Task: estimate the r2SCAN+rVV10 result for BaPt (R-3m).
Answer: rigidity modulus 7 GPa and Young's modulus E 19 GPa

Q: What does HSE06 with spin-orbit coupling give for Ca$_{4}$Bi$_{2}$O (I4/mmm)?
A: The calculated band gap is 0.9 eV.